DFT results

According to HSE06, a neutral missing ruthenium atom (VRu) (14-fold site) in Ru6GeSi5 in Pmmm (24-atom simulation cell) has a N(E) within ~0.4 eV of EF of 0.221 states/eV per atom.

According to PBEsol, a neutral missing platinum atom (VPt) (next to 8 Pt and 4 Ti) in YTiPt6 in P4/mmm (32-atom simulation cell) has a N(E) within ~0.4 eV of EF of 0.484 states/eV per atom.

According to r2SCAN, a neutral Ti-on-Zr antisite (site 1 of 2) in Zr4Ti3N7 in P-1 (28-atom cell) has a N(E) within ~0.4 eV of EF of 0.394 states/eV per atom.

According to r2SCAN+D3(BJ)-ATM, a neutral Ga-on-Pt antisite (site 3 of 4) in Hf2Pt9Ga in P4/mmm (24-atom cell) has a N(E) within ~0.4 eV of EF of 0.295 states/eV per atom.

At the HSE06 level, NbCuAl in I4mm shows a N(E) within ~0.4 eV of EF of 0.297 states/eV per atom.

According to HSE06, RuIr3 in C2/m has a N(E) within ~0.4 eV of EF of 0.701 states/eV per atom.

At the MVS level, Ba2Ti5O9 in P4/mmm shows a N(E) within ~0.4 eV of EF of 0.342 states/eV per atom.

According to LDA, Ba3Au2Ge4 in C2/m has a N(E) within ~0.4 eV of EF of 0.502 states/eV per atom.

At the PBEsol level, Fe5GaAl2 in I4/mmm shows a N(E) within ~0.4 eV of EF of 1.018 states/eV per atom, an electron spin polarization in an energy window around EF of -29.24 % and a highest spin moment of any atom of 2.207 μ_B.

According to PBEsol, a chromium atom occupying a cadmium lattice site (CrCd) in rock salt cadmium selenide (1-in-27 replacement) (remark: doubtful: the moment doesn't fit the electron count, so bands are partly filled on this k-mesh) has a N(E) within ~0.4 eV of EF of 0.132 states/eV per atom, an electron spin polarization in an energy window around EF of 9.54 %, a net magnetic moment of the simulation cell (spin only) of 3.012 μ_B and a highest spin moment of any atom of 2.992 μ_B.

At the r2SCAN level, a neutral silicon antisite on the tin site (SiSn) in Nb4C2SiSn in P-6m2 (32-atom simulation cell) shows a N(E) within ~0.4 eV of EF of 0.447 states/eV per atom.

According to r2SCAN, MgYPd4SnPb in C2/m has a N(E) within ~0.4 eV of EF of 0.403 states/eV per atom and a MgYPd4Sn2–MgYPd4Pb2 mixing energy (R-3m endmembers as reference) of -2.545 meV/atom.

At the LDA level, Mo4GaTe4S4 in I-4m2 shows a N(E) within ~0.4 eV of EF of 0.607 states/eV per atom, an electron spin polarization in an energy window around EF of -5.09 % and a highest spin moment of any atom of 0.168 μ_B.

At the r2SCAN level, a neutral missing rhodium atom (VRh) in Ti4Rh3 in R-3 (28-atom simulation cell) shows a N(E) within ~0.4 eV of EF of 0.946 states/eV per atom.

At the r2SCAN level, RuRh7Pt4 in P-3m1 shows a N(E) within ~0.4 eV of EF of 1.392 states/eV per atom.

According to r2SCAN, an indium atom occupying a germanium lattice site (InGe) (site 7 of 10) in Ge5SiC in Imm2 (doped with 10% indium) (remark: doubtful) has a N(E) within ~0.4 eV of EF of 0.134 states/eV per atom.

According to PBEsol+U, Ba2TiRuO6 in Fm-3m has a N(E) within ~0.4 eV of EF of 0.549 states/eV per atom.

According to v2-sregTM, Ti2W5C3N4 in P3m1 has a N(E) within ~0.4 eV of EF of 0.370 states/eV per atom.

At the LDA level, TiCo2Se3 in P21/m shows a N(E) within ~0.4 eV of EF of 0.776 states/eV per atom, an electron spin polarization in an energy window around EF of -59.54 % and a highest spin moment of any atom of 1.624 μ_B.

According to HSE06, ScIrNiIn in F-43m has a N(E) within ~0.4 eV of EF of 0.438 states/eV per atom.

According to LDA, an antimony atom occupying a germanium lattice site (SbGe) in Sc4GeTe3 in Cmmm (1-in-4 replacement) has a N(E) within ~0.4 eV of EF of 0.554 states/eV per atom.

At the PBEsol level, Pt8In15Fe in F-43m shows a N(E) within ~0.4 eV of EF of 0.481 states/eV per atom, an electron spin polarization in an energy window around EF of -20.00 % and a highest spin moment of any atom of 3.121 μ_B.

According to PBEsol, a silicon atom occupying a phosphorus lattice site (SiP) in In3GaPSb3 in R3m (1-in-4 replacement) has a N(E) within ~0.4 eV of EF of 0.161 states/eV per atom.

According to HSE06, Pt substituting for Pd (next to 8 Pd and 4 Ta) in TaPd6Bi in P4/mmm (1 in 24) has a N(E) within ~0.4 eV of EF of 0.437 states/eV per atom.